First-principles data

With DFT-LDA, we obtain for the (001) surface of marcasite-type NiSe2 (space group Pnnm) (9.1 Å film) a work function φ of 5.0 eV.
With vdW-DF3-opt1, we obtain for the (110) surface of PtCuAl (space group F-43m) (4.1 Å film) a work function φ of 4.8 eV.
With HSE06 hybrid DFT, we obtain for the (110) surface of IrNi3CuAl5 (space group P4mm) (6.2 Å film) a work function φ of 4.8 eV.
Calculations on the (110) surface of IrNi3B2 (space group C2/m) (10.1 Å film) with r2SCAN+rVV10 yield a work function φ of 5.2 eV.
With HSE06 hybrid DFT, we obtain for a (11-20)-oriented Cu2PtRh surface (space group #160) (film thickness 8.0 Å) a work function φ of 4.6 eV.
Calculations on a (110)-oriented CoLaSrH6 surface (space group #216) (film thickness 5.1 Å) with rMS-RPBEl (remark: doubtful) yield a work function φ of 2.6 eV.
With rev-vdW-DF2, we obtain for a (010)-oriented VNbTa3 surface (space group #12) (film thickness 9.1 Å) a work function φ of 5.0 eV.
Calculations on a (101) film of Cu4Ni2Y (~8 Å thick, indexed on the ordered crystal's axes, outermost Cu replaced by Au) with HSE03 yield a work function φ of 4.8 eV.
Calculations on a (10-10)-oriented AlCu3Nb2 surface (space group #194) (film thickness 12.8 Å) with HSE06 hybrid DFT (remark: doubtful) yield a work function φ of 3.8 eV.
Calculations on a sheet of ReZrS4 with r2SCAN meta-GGA yield a work function φ of 5.8 eV.
Calculations on a (0001)-oriented Ga3Pt3Mg surface (space group #148) (film thickness 11.5 Å) with HSE06 hybrid DFT yield a work function φ of 3.8 eV.
With DFT (PBEsol), we obtain for a (10-10)-oriented Al3IrCa3Si2 surface (space group #189) (film thickness 17.8 Å) a work function φ of 2.9 eV.
With HSE06 hybrid DFT, we obtain for a (11-20)-oriented ZrVCN surface (space group #166) (film thickness 6.2 Å) a work function φ of 3.3 eV.
With BEEF-vdW, we obtain for a (100) film of ZnAu2Ca2 (~11 Å thick, indexed on the ordered crystal's axes) a work function φ of 3.1 eV.
Calculations on a (110)-oriented CsCl-type AgLa surface (space group #221) (film thickness 13.3 Å) with DFT (PBEsol) yield a work function φ of 2.9 eV.
With HSE12s, we obtain for the (10-10) surface of Ti6In2N (space group P-3m1) (15.3 Å film) a work function φ of 4.2 eV.